Computed values

Task: estimate the r2SCAN result for Sc₃Co₄As₄ [Immm].
Answer: largest spin moment within a sphere 0.78 μB and best other order less best altermagnet -1.9 meV per magnetic atom

Task: estimate the r2SCAN+rVV10 result for BaSr₂Zn₂Ga₂ [R3̄m].
Answer: wavelength (dip in reflectance) 420 nm and reflectance (dip in reflectance) 18 %

Q: What does r2SCAN give for Lu₂MnO₂Se₂ [P4̄m2]?
A: The electrons per atom (filled shells, Lu 5d) is 1.3, the band centre from the valence band top (filled shells, Lu 5d) is -3.77 eV, the electrons per atom (filled shells, Lu 4f) is 14, the band centre from the valence band top (filled shells, Lu 4f) is -3.65 eV, the electrons per atom (filled shells, Mn 3d) is 5.3 and the band centre from the valence band top (filled shells, Mn 3d) is -2.62 eV.

Task: estimate the r2SCAN+U result for Mn₂SnF₈ [C2/m].
Answer: mean Bader basin volume (Mn) 10.1 Å³, mean Bader basin volume (Sn) 9.2 Å³ and mean Bader basin volume (F) 13.7 Å³